crystal, space group, functional, mean electron mass [electron masses]
AmO2(IO3)2, No. 14, r²SCAN+rVV10, 5.00
Pb2(CO3)F2, Pbcn, r2SCAN, 0.96
K4Ba3PaO8, No. 12, r2SCAN, 1.90
C2H9N2O5PTi, No. 14, r²SCAN+U+rVV10, 4.00
C3H4N8O4, No. 2, r²SCAN+rVV10, 9.40
Cs5AmO6, No. 12, r2SCAN, 13.00
Ca4Sb2S, No. 139, r²SCAN+rVV10, 0.36
Ca2AlF8, No. 12, r2SCAN, 11.00
Al2GeO4, No. 40, r2SCAN, 1.00
K2TlAs, P21/m, r²SCAN+rVV10, 0.40
Fr2KScI6, No. 225, r²SCAN+rVV10, 2.50
C6H12N2S4, No. 12, r²SCAN+rVV10, 0.93
Rb3YF6, Fm-3m, r2SCAN, 0.55
C34H42Cl2N2, P-1, r²SCAN+rVV10, 14.00
Tl4AcNp3O12, No. 229, r2SCAN, 4.20
Au2SnS3, No. 36, r²SCAN+rVV10, 0.52